At the GGA-PBE level, ordered W0.5Mo0.5O3 (P4mm) (remark: doubtful: the gap is so narrow that the bands may be inverted) shows an electron effective mass of 0.23 electron masses.
At the GGA-PBEsol level, quartz-type GeO2 (remark: doubtful) shows a Poisson's ratio (Hill average) of 0.227. In the lab, GeO2 (amorphous) shows a Poisson's ratio of 0.192.